Computed values

Within r²SCAN, trigonal ZrScN (P3m1, No. 156) is found to have a Sc–N nearest-neighbor distance of 2.22 Å and a Zr–N nearest-neighbor distance of 2.27 Å.

rhombohedral AgSrSeBr (R-3m, No. 166) was studied in r2SCAN+rVV10, where its Ag–Se nearest-neighbor distance equals 2.73 Å and its Sr–Br nearest-neighbor distance equals 3.03 Å.

Within r²SCAN, monoclinic Cr4Sc2Ge3C3 (C2/c, No. 15) is found to have a calculated band-gap energy of 0.00 eV.

Within r²SCAN, hexagonal Pt3Pr7 (P63mc, No. 186) is found to have a shear modulus μ of 16.4 GPa, a Young's modulus (Y) of 44.8 GPa, a Poisson's ratio ν of 0.36, a mass density of 8.77 g/cm³, a K of 53.2 GPa and an elastic anisotropy (universal index) of 0.07.

orthorhombic HgNaPO4 (Cmcm, No. 63) was studied in r²SCAN, where its bulk modulus K equals 77 GPa.

Within r²SCAN, Mg2Pt5Sb (Pbam) is found to have a formation energy of -0.67 eV atom⁻¹.

Within HSE06, C32H40N2S2 (P-1) is found to have a calculated E_g (direct) of 2.41 eV and a calculated E_g^SOC of 2.41 eV.

Within r²SCAN, orthorhombic Zn2PtMgBa (Imm2, No. 44) is found to have a formation energy of -0.47 eV atom⁻¹.

Within HSE06, hexagonal ordered Ta0.5Nb1.5S3 (P6322, No. 182) is found to have a calculated band-gap energy of 0.64 eV.

Within r2SCAN+rVV10, rhombohedral AgSrTeBr (R-3m, No. 166) is found to have an in-plane electron effective mass m*_ab of 0.22 m_0 and an electron mass parallel to the c-axis of 0.38 m_0.

monoclinic Ho3LaS6 (P21/m, No. 11) was studied in r²SCAN, where its single-crystal elastic constant C46 equals -1.1 GPa.

Within r²SCAN, Ta2NbO7F (Cmmm) is found to have a volume of 12.1 Å3/atom.